1. Mg2SiO4 [Fd-3m], -3% uniaxial strain along [111]: PET-MAD-S 1.6 (machine-learned potential) lattice thermal conductivity (κxx + κyy + κzz)/3 at 300 K 34.30 W/(m·K), phonon thermal conductivity perpendicular to the c-axis at 300 K 33.43 W/(m·K), lattice contribution to the c-axis thermal conductivity at 300 K 36.05 W/(m·K), directionally averaged lattice thermal conductivity at 300 K without isotope scattering 35.40 W/(m·K) [experiment: unstrained Mg2SiO4 (forsterite, Pnma): thermal conductivity 3.3 W/(m K) (ceramic), thermal conductivity 4.8 W/(m K) (298 K, average of literature measurements, mostly 20-35 C), thermal conductivity 5.12 W/(m K) (average over directions)]
2. ordered Ga₀.₅Al₀.₅N [Pmmn], at 4 gigapascals: PET-MAD-S 1.6 (machine-learned potential) lattice thermal conductivity (κxx + κyy + κzz)/3 at 300 K 17.79 W/(m·K), directionally averaged lattice thermal conductivity at 300 K without isotope scattering 17.89 W/(m·K)
3. ScInAl2N4 [C2/m], +1.6% biaxial strain in the (100) plane: PET-OMat-S (machine-learned potential) lattice thermal conductivity (κxx + κyy + κzz)/3 at 300 K 7.115 W/(m·K), directionally averaged lattice thermal conductivity at 300 K without isotope scattering 7.118 W/(m·K)
4. ordered Zn₀.₂₅Hg₀.₇₅Se [P-43m]: r²SCAN lattice thermal conductivity (κxx + κyy + κzz)/3 at 300 K 0.779 W/(m·K), directionally averaged lattice thermal conductivity at 300 K without isotope scattering 0.779 W/(m·K)
5. MgCdSSe [R3m], under biaxial strain of -1.5% in the (0001) plane: PET-OMAD-S (machine-learned potential) lattice thermal conductivity (κxx + κyy + κzz)/3 at 300 K 7.140 W/(m·K), phonon thermal conductivity perpendicular to the c-axis at 300 K 7.725 W/(m·K), lattice contribution to the c-axis thermal conductivity at 300 K 5.970 W/(m·K), directionally averaged lattice thermal conductivity at 300 K without isotope scattering 7.322 W/(m·K)
6. ZnSiN₂ [R-3m], uniaxial [0001] strain of +2.4%: PET-MAD-S 1.6 (machine-learned potential) lattice thermal conductivity (κxx + κyy + κzz)/3 at 300 K 8.454 W/(m·K), phonon thermal conductivity perpendicular to the c-axis at 300 K 10.77 W/(m·K), lattice contribution to the c-axis thermal conductivity at 300 K 3.824 W/(m·K), directionally averaged lattice thermal conductivity at 300 K without isotope scattering 8.554 W/(m·K)
7. HfPtSi [F-43m], at 2.5 gigapascals: PET-MAD-S 1.6+D3(BJ) (machine-learned potential) lattice thermal conductivity (κxx + κyy + κzz)/3 at 300 K 35.80 W/(m·K), directionally averaged lattice thermal conductivity at 300 K without isotope scattering 37.29 W/(m·K)
8. chalcopyrite CuBS₂: r²SCAN lattice thermal conductivity (κxx + κyy + κzz)/3 at 300 K 11.51 W/(m·K), phonon thermal conductivity perpendicular to the c-axis at 300 K 10.86 W/(m·K), lattice contribution to the c-axis thermal conductivity at 300 K 12.81 W/(m·K), directionally averaged lattice thermal conductivity at 300 K without isotope scattering 11.67 W/(m·K)
9. Mg3ZnO4 [C2/m], at 3 GPa: PET-OMat-S (machine-learned potential) lattice thermal conductivity (κxx + κyy + κzz)/3 at 300 K 12.77 W/(m·K), directionally averaged lattice thermal conductivity at 300 K without isotope scattering 13.24 W/(m·K)
10. ordered Mg₀.₆Cd₀.₄O [Immm]: r²SCAN lattice thermal conductivity (κxx + κyy + κzz)/3 at 300 K 8.275 W/(m·K), directionally averaged lattice thermal conductivity at 300 K without isotope scattering 8.399 W/(m·K)
11. Sc₃In₃YN₇ [R3m]: PBEsol (remark: doubtful: two programs disagree under PBEsol) lattice thermal conductivity (κxx + κyy + κzz)/3 at 300 K 8.293 W/(m·K), lattice contribution to the c-axis thermal conductivity at 300 K 6.297 W/(m·K), directionally averaged lattice thermal conductivity at 300 K without isotope scattering 8.299 W/(m·K)
12. T2-MgAl₂C₂: PBEsol lattice thermal conductivity (κxx + κyy + κzz)/3 at 300 K 18.60 W/(m·K), phonon thermal conductivity perpendicular to the c-axis at 300 K 20.63 W/(m·K), lattice contribution to the c-axis thermal conductivity at 300 K 14.55 W/(m·K), directionally averaged lattice thermal conductivity at 300 K without isotope scattering 19.11 W/(m·K)
13. Al₄PAs₂Sb [P-42m], uniaxial [110] strain of -1.2%: PET-OMat-S (machine-learned potential) lattice thermal conductivity (κxx + κyy + κzz)/3 at 300 K 32.84 W/(m·K), phonon thermal conductivity perpendicular to the c-axis at 300 K 32.39 W/(m·K), lattice contribution to the c-axis thermal conductivity at 300 K 33.74 W/(m·K), directionally averaged lattice thermal conductivity at 300 K without isotope scattering 33.46 W/(m·K)
14. GaAl₂N₂P [Cm], under biaxial strain of +1.2% in the (100) plane: PET-OMat-S (machine-learned potential) lattice thermal conductivity (κxx + κyy + κzz)/3 at 300 K 33.76 W/(m·K), directionally averaged lattice thermal conductivity at 300 K without isotope scattering 34.65 W/(m·K)
15. ordered Mg₀.₅Zn₀.₅Te [P-4m2], 2/2 SL: PET-OMAD-S (machine-learned potential) lattice thermal conductivity (κxx + κyy + κzz)/3 at 300 K 8.565 W/(m·K), phonon thermal conductivity perpendicular to the c-axis at 300 K 9.534 W/(m·K), lattice contribution to the c-axis thermal conductivity at 300 K 6.627 W/(m·K), directionally averaged lattice thermal conductivity at 300 K without isotope scattering 8.812 W/(m·K)
16. In₅P₂AsSb₂ [R3m]: PBEsol (remark: doubtful: two programs disagree under PBEsol) lattice thermal conductivity (κxx + κyy + κzz)/3 at 300 K 8.115 W/(m·K), phonon thermal conductivity perpendicular to the c-axis at 300 K 9.184 W/(m·K), directionally averaged lattice thermal conductivity at 300 K without isotope scattering 8.139 W/(m·K)